First-principles data

Sr2Fe3O3Se2 (Pbam), (110) surface, ending in Fe over O, from the bulk band edges; HSE; ionization potential: 5.39 eV
Sr3Fe2O8 (C2/m), (001) surface, ending in Sr over 2 O, from the bulk band edges; r²SCAN; ionization potential: 3.12 eV
hexagonal Cs3W2Cl9(0001) (P63/mmc), Cs-terminated, with 3 Cl beneath, from the bulk band edges; HSE; ionization potential: 5.26 eV
hexagonal molybdenum dinitride(0001) (P-6m2), N-terminated, with Mo beneath, from the bulk band edges; HSE; ionization potential: 6.87 eV
benitoite-type BaTiSi3O9(0001), terminated by half a plane of BaTi, with 3 O beneath, from the bulk band edges; r²SCAN; ionization potential: 3.97 eV
Pb2O3 (R-3), (01-18) surface, ending in half a plane of O over Pb, half a plane of O and Pb, from the bulk band edges; r²SCAN; ionization potential: 5.73 eV
La3FeAlS7 (P63), (11-20) surface, ending in La over La, from the bulk band edges; HSE; ionization potential: 4.38 eV
monoclinic In2GeSe4(100) (C2/m), terminated by half a plane of Ge, with Se beneath, from the bulk band edges; r2SCAN+rVV10; ionization potential: 4.90 eV
V2SiO4 (Pnma), (010) surface, ending in half a plane of V over O, from the bulk band edges; r2SCAN+U; ionization potential: 3.73 eV
LiB6C (Amm2), (011) surface, ending in 2 C over Li, from the bulk band edges; HSE; ionization potential: 5.70 eV
monoclinic Mg(BF4)F(010) (C2/c), terminated by 2 F, with B beneath, from the bulk band edges; r²SCAN; ionization potential: 10.43 eV
AgGaTeS (I212121), (110) surface, ending in AgGaTe2 over S, from the bulk band edges; r2SCAN+rVV10; ionization potential: 5.49 eV
hexagonal BaZn3ScGaO7(10-10) (P63mc), terminated by 2 O, with BaZnScO beneath, from the bulk band edges; r²SCAN; ionization potential: 5.65 eV
MgZnSe2 (Pmc21), (100) surface, ending in MgSe over ZnSe, from the bulk band edges; r2SCAN+rVV10; ionization potential: 5.97 eV
orthorhombic strontium azide(010) (Fddd), terminated by 2 N, with SrN2 beneath, from the bulk band edges; HSE; ionization potential: 6.71 eV
monoclinic Cu2CoB2O6(10-1) (P21/c), O-terminated, with 2 Cu and 2 O beneath, from the bulk band edges; r2SCAN+U; ionization potential: 5.95 eV
triclinic C11H18CdO10(010) (P-1), terminated by 4 H (out of H4O), with H, CHO, O (out of H4O) and H beneath, from the bulk band edges; HSE; ionization potential: 6.09 eV
rhombohedral Mg2InTaO6(11-20) (R3), O-terminated, with 2 O beneath, from the bulk band edges; r²SCAN; ionization potential: 7.26 eV
tetragonal Zn2SnGeP4(110) (I-4), P-terminated, with ZnGe beneath, from the bulk band edges; HSE; ionization potential: 5.75 eV
LiScSiO4 (Pnma), (010) surface, ending in half a plane of Li over O, from the bulk band edges; r²SCAN; ionization potential: 7.22 eV
La3AgSiS7 (P63), (10-10) surface, ending in half a plane of Ag over S, from the bulk band edges; r²SCAN; ionization potential: 5.10 eV
Y2Cu(SO4)2(TeO3)2 (P-1), (010) surface, ending in O over O and Te, from the bulk band edges; HSE; ionization potential: 8.33 eV
La3Au3Bi4 (I-43d), (211) surface, ending in Bi over La, from the bulk band edges; HSE; ionization potential: 4.19 eV
trigonal sodium fluorotitanate(11-20) (P321), Na-terminated, with Na2F4 beneath, from the bulk band edges; r²SCAN; ionization potential: 8.50 eV